Calculated properties

With LAK on r2SCAN geometries, we obtain for an In atom (bonded to 5 O at 2.08 to 2.26 Å) in amorphous phase of InGaZnO₄ (270 K/ps quench) (melt-quench model no. 4, without defects) (remark: such values missed their lab check, which had only other elements; a learned potential made the glass) a QCC C_Q for In-115 of -182 MHz.